Within r2SCAN+D3(BJ), CdMgAlGa3O8 (R3m) (remark: doubtful: it includes the strain energy of another functional's geometry) is found to have an energy of mixing from CdMgGa4O8 and CdMgAl4O8 in the F-43m structure of 3.931 meV/atom.